First-principles data

G0W0 from r2SCAN predicts that triclinic SbTeS2 (space group No. 1) has a computed band gap by G0W0 of 1.22 eV.
r2SCAN+U predicts that the Al_i defect in orthorhombic BaNiO2 (space group No. 63) has a change of the cell's net moment with one Al atom added of 5 μB.